MnFe7 (space group Fm-3m)
functional: hybrid DFT (HSE06)
bulk modulus: 137 GPa

Ca2Y4SO7 (space group R3m, rhombohedral)
functional: GW (G0W0@r²SCAN)
calculated minimum direct band gap: 5.503 eV

La3BiO3 (space group C2/m, monoclinic)
functional: DFT (PBEsol)
remark: doubtful
CBM effective mass: 0.79 m_e

Ti2BiSbAs2 (space group Cm, monoclinic)
functional: hybrid DFT (HSE06)
near-Fermi-level density of states (DOS, window half-width ≈ 0.4 eV): 0.220 states/eV per atom
mixing energy relative to Ti2BiSb3 and Ti2BiAs3 in the Fmm2 structure: 10.02 meV atom⁻¹

TaPt (space group Pmma)
functional: DFT (PBEsol)
near-Fermi-level density of states (DOS, window half-width ≈ 0.2 eV): 0.804 states/eV per atom
Fermi-surface average of v_F: 3.948 10⁵ m/s

Hf2SnSSe5 (space group Cm), +3% uniaxial strain along [010], other dimensions held
functional: r²SCAN+D3(BJ)
energy difference ΔE with respect to the unstrained lattice: 7.876 meV atom⁻¹
uniaxial stress (+ tensile, − compressive): 3.206 GPa

PNO (space group P32)
functional: DFT (r2SCAN)
ε_s: 7.0

WZ aluminum arsenide
functional: RPA@r²SCAN
energy relative to zinc blende: 5.05 meV atom⁻¹